SrMg2Sn2 (I4/mmm), +2.4% uniaxial strain along [110]
functional: DFT (r2SCAN)
frequency of the lowest Γ-point optical mode (negative values denote imaginary frequencies): 44.06 cm⁻¹